## InGa7Sb8 (F-43m), Fe on Ga's site
the study of a defect (r2SCAN+rVV10, against HSE06's band edges) results
defect's formation energy in mid-gap, under the growth that favours it: 1.21 eV
defect's formation energy in mid-gap on its cheapest site, under the growth that favours it: 1.21 eV

## Bi1 Sb1 Te3 (R3m, no. 160), C at an interstitial site
the study of a defect (r2SCAN+rVV10, against HSE06's band edges) results
defect's formation energy in mid-gap, under the growth that favours it: 4.27 eV
interstitial's formation energy in mid-gap, from its element: 4.27 eV

## Hg1 Mg1 Se4 Zn2 (I-42m, no. 121), Cl at an interstitial site
the study of a defect (r2SCAN+rVV10, against HSE06's band edges) results
defect's formation energy in mid-gap, under the growth that favours it: 2.13 eV
interstitial's formation energy in mid-gap, from its element: 0.23 eV

## ordered MgTe0.5Se0.5 (R3m, no. 160), H at an interstitial site
the study of a defect (r2SCAN+rVV10, against HSE06's band edges) results
defect's formation energy in mid-gap, under the growth that favours it: 1.71 eV

## Cd2 Hg2 Mg1 Se5 (I-4m2, no. 119), O at an interstitial site
the study of a defect (r2SCAN+rVV10, against HSE06's band edges) results
defect's formation energy in mid-gap, under the growth that favours it: 2.29 eV
interstitial's formation energy in mid-gap, from its element: -0.88 eV

## realgar (As4S4) (P21/c), interstitial Br
the study of a defect (r2SCAN+rVV10, against HSE06's band edges) results
defect's formation energy in mid-gap, under the growth that favours it: 1.97 eV
interstitial's formation energy in mid-gap, from its element: 0.89 eV

## N2 O3 Zr3 (Cmcm, no. 63), P at an interstitial site
the study of a defect (r2SCAN, against HSE06's band edges) results
defect's formation energy in mid-gap, under the growth that favours it: 2.17 eV
interstitial's formation energy in mid-gap, from its element: 1.96 eV

## Ba1 Bi1 F1 Mg1 (P4/nmm, no. 129), Cu on the Mg site
the study of a defect (r2SCAN+rVV10, against HSE06's band edges) results
defect's formation energy in mid-gap, under the growth that favours it: 0.60 eV

## O8 Sr1 Te3 (P42/m, no. 84), Sb on the Te site
the study of a defect (r2SCAN, against HSE06's band edges, with one trapped carrier's self-interaction removed) results
defect's formation energy in mid-gap, under the growth that favours it: 0.46 eV

## Sr3W2O9 (C2/c), interstitial F
the study of a defect (r2SCAN, against HSE06's band edges) results
defect's formation energy in mid-gap, under the growth that favours it: 1.92 eV
mid-gap cost of interstitial F from its element: -1.78 eV

## ordered ZnTe0.5S0.5 (I-42d, no. 122), Al on the Zn site
the study of a defect (r2SCAN, against HSE06's band edges) results
defect's formation energy in mid-gap, under the growth that favours it: 0.25 eV

## Mg8ZnN6 (P63/mcm), C on N's site
the study of a defect (r2SCAN, against HSE06's band edges) results
defect's formation energy in mid-gap, under the growth that favours it: 4.08 eV

## ordered Cd0.875Zn0.125Te (F-43m, no. 216), As at an interstitial site
the study of a defect (r2SCAN+rVV10, against HSE06's band edges) results
defect's formation energy in mid-gap, under the growth that favours it: 2.13 eV
interstitial's formation energy in mid-gap, from its element: 2.13 eV

## Al1 Cu1 Hg2 Se4 (I-4, no. 82), H at an interstitial site
the study of a defect (r2SCAN, against HSE06's band edges) results
defect's formation energy in mid-gap, under the growth that favours it: 1.13 eV

## 6H-SiC (P63mc, no. 186), Al on the Si site
the study of a defect (r2SCAN, against HSE06's band edges, with one trapped carrier's self-interaction removed) results
defect's formation energy in mid-gap, under the growth that favours it: 0.73 eV

## pyrochlore Sc2Si2O7, Al on the Si site
the study of a defect (r2SCAN, against HSE06's band edges, with one trapped carrier's self-interaction removed) results
defect's formation energy in mid-gap, under the growth that favours it: -0.42 eV

## Cu2 Hg1 Sn1 Te4 (I-42m, no. 121), H at an interstitial site
the study of a defect (r2SCAN, against HSE06's band edges) results
defect's formation energy in mid-gap, under the growth that favours it: 1.50 eV

## Mg3 S1 Se2 (Cc, no. 9), Ni on the Mg site
the study of a defect (r2SCAN+rVV10, against HSE06's band edges) results
defect's formation energy in mid-gap, under the growth that favours it: 0.75 eV

## ordered Sc0.25Al0.75N (Cm, no. 8), S at an interstitial site
the study of a defect (r2SCAN, against HSE06's band edges) results
defect's formation energy in mid-gap, under the growth that favours it: 4.58 eV
interstitial's formation energy in mid-gap, from its element: 3.14 eV

## CdZnSn2Sb4 (I-4), interstitial S
the study of a defect (r2SCAN+rVV10, against HSE06's band edges) results
defect's formation energy in mid-gap, under the growth that favours it: 2.25 eV
interstitial's formation energy in mid-gap, from its element: 0.62 eV

## InAsS4 (I-4), I on S's site
the study of a defect (r2SCAN+rVV10, against HSE06's band edges) results
defect's formation energy in mid-gap, under the growth that favours it: 1.78 eV

## tetragonal BaO2, Rb on the Ba site
the study of a defect (r2SCAN, against HSE06's band edges, with one trapped carrier's self-interaction removed) results
defect's formation energy in mid-gap, under the growth that favours it: -0.32 eV

## Al1 In2 Sb3 (I-4m2, no. 119), Co at an interstitial site
the study of a defect (r2SCAN+rVV10, against HSE06's band edges) results
defect's formation energy in mid-gap, under the growth that favours it: 2.49 eV
interstitial's formation energy in mid-gap, from its element: 1.89 eV

## As4 Be1 Mg1 Sn2 (I-4, no. 82), Zr on the Sn site
the study of a defect (r2SCAN+rVV10, against HSE06's band edges) results
defect's formation energy in mid-gap, under the growth that favours it: 1.72 eV
defect's formation energy in mid-gap on its cheapest site, under the growth that favours it: 1.72 eV